First-principles data

compound; space group; theory; result
Ba₂SrAg₃O₆; P4/mmm, #123; DFT (r2SCAN); "Sr quadrupolar coupling magnitude 27.2 MHz; highest-frequency Sr NQR line 4.54 MHz"
Cu₂PSe₄; I4̄2m, #121; DFT (r2SCAN); "absorptive part of the interband relative permittivity at 0.5 eV 13; absorptive part of the interband relative permittivity at 0.75 eV 3.5; absorptive part of the interband relative permittivity at 1 eV 4.9; absorptive part of the interband relative permittivity at 1.25 eV 2.2; absorptive part of the interband relative permittivity at 1.5 eV 1.5; absorptive part of the interband relative permittivity at 2 eV 3.5"
Rb4NaZn3F12; Im-3m; DFT (r2SCAN); formation energy per atom -2.75 eV atom⁻¹
Sr2Pt4AgGa3; P-4m2; DFT (r2SCAN); "width of the hyperbolic frequency range 0.00 eV; interband ε_2 averaged over 800–2500 nm 45"